Simulation summary

clean tungsten (110) surface, tetraisopropoxohafnium adsorbed on a full inhibitor layer of aniline (bound by aniline → C6H6N* + ½ H2; 2.7 per nm²), cell footprint 1.48 nm² by r2SCAN+rVV10 => shortest distance from the molecule's H to an inhibitor's H 2.12 Å, height of the precursor's Hf above the undisturbed layer's top heavy atom 1.2 Å, net Bader charge of the adsorbed molecule -0.03 e
bare Ru(0001) versus amorphous SiO2 with 4.1 OH per nm², initial uptake of Co(CO)3(NO) with no inhibitor, precursor at 10 Pa by transition-state theory on optB88-vdW//r2SCAN+rVV10 (no better than guessing on published processes) (remark: r2SCAN+rVV10 missed its lab check on sticking probabilities; first steps on ideal surfaces, not a film's selectivity; one patch of a glass that a learned potential made; the slab has a lower form; this approach missed its lab check on selectivity; uptake on Ru(0001) may be too high) => log10 of the uptake rate on Ru(0001) over that on SiO2 (150 °C) 10.9, log10 of the uptake rate on Ru(0001) over that on SiO2 (250 °C) 9.5, log10 of the uptake rate on Ru(0001) over that on SiO2 (350 °C) 8.5
O-MoOF3*-bearing hydroxylated monoclinic ZrO2(-111) (4.5 bridging OH per nm²), from O-H* + MoOF4 → O-MoOF3* + HF, H2 adsorbed, cell footprint 1.33 nm² by optB88-vdW//r2SCAN+rVV10 (remark: not checked against measurements; includes a rearrangement of the surface) => molecular adsorption energy (negative if bound) -0.11 eV
β-Si3N4(0001) with Si-H and NH surface densities of 6.0 and 6.0 nm⁻², bis(ethylcyclopentadienyl)ruthenium adsorbed, cell footprint 1.50 nm² by ωB97M-V//r2SCAN+rVV10 (remark: not checked against measurements) => molecular adsorption energy (negative if bound) -0.89 eV